DFT-PBEsol predicts that MgCdHg2S4 (P-4m2) has an energy of mixing from MgCd3S4 and MgHg3S4 in the P-4m2 structure of 1.464 meV/atom.
LAK gives Mg2CdHg5S8 (I-42m) (remark: doubtful: it includes the strain energy of another functional's geometry) an energy of mixing from MgCd3S4 and MgHg3S4 in the P-4m2 structure of 1.121 meV/atom.